Simulation summary

crystal  symmetry  functional  near-Fermi-level density of states (DOS, window half-width ≈ 0.2 eV) [states/eV per atom]  Fermi velocity averaged over the Fermi surface [10⁵ m/s]
germanium carbide  P6$_3$/mmc  LAK  0.210  6.827